DFT results

Calculations on trichloro(cyclopentadienyl)hafnium adsorbed on a full inhibitor layer of acetic acid (bound by AcOH + OH* → C2H3O2* + H2O; 3.4 per nm²) on OH-terminated amorphous SiO2 (4.1 OH nm⁻²) (1.45 nm² surface unit cell, gas-phase pressure of 10 Pa) with transition-state theory on HSE06-D3(BJ)//r2SCAN+rVV10 (remark: not checked against measurements; one patch of a glass that a learned potential made; the slab has a lower form; with estimated vibrations) yield a log10 of the equilibrium fractional coverage by the intact molecule at 250 °C, ignoring reactions of -6.4.
With transition-state theory on r2SCAN+rVV10, we obtain for (1,3-cyclohexadiene)(p-cymene)ruthenium adsorbed on a full inhibitor layer of aniline (bound by aniline → C6H6N* + ½ H2; 1.9 per nm²), less one molecule per cell, on bare Ru(0001) (1.57 nm² cell, gas at 10 Pa) (remark: not checked against measurements; crowded by its periodic images; with estimated vibrations) a log10 of the equilibrium fractional coverage by the intact molecule at 250 °C, ignoring reactions of 0.0.
Calculations on tetrakis(tert-butoxo)hafnium adsorbed on a full inhibitor layer of acetic acid (bound by AcOH + NH2* → C2H3O2* + NH3; 4.3 per nm²), less one molecule per cell, on NH2/NH-terminated amorphous Si3N4 (4.3 NH2/nm², 4.3 NH/nm²) (1.16 nm² surface unit cell, gas-phase pressure of 10 Pa) with transition-state theory on r2SCAN+rVV10 (remark: not checked against measurements; crowded by its periodic images; one patch of a glass that a learned potential made; the slab has a lower form; with estimated vibrations) yield a log10 of the equilibrium fractional coverage by the intact molecule at 250 °C, ignoring reactions of -8.6.
With transition-state theory on r2SCAN+rVV10, we obtain for HfCl4 adsorbed on a full inhibitor layer of bis(dimethylamino)dimethylsilane (bound by SiMe2(NMe2)2 → SiC4H12N* + C2H6N*; 1.3 per nm²), less one molecule per cell, on clean tungsten (110) surface (1.48 nm² surface unit cell, gas-phase pressure of 10 Pa) (remark: not checked against measurements; with estimated vibrations) a log10 of the equilibrium fractional coverage by the intact molecule at 250 °C, ignoring reactions of 0.0.
Calculations on triethylaluminium adsorbed on bare Mo(110) (1.12 nm² cell, gas at 10 Pa) with transition-state theory on r2SCAN+rVV10 yield a log10 of the equilibrium fractional coverage by the intact molecule at 250 °C, ignoring reactions of 0.0.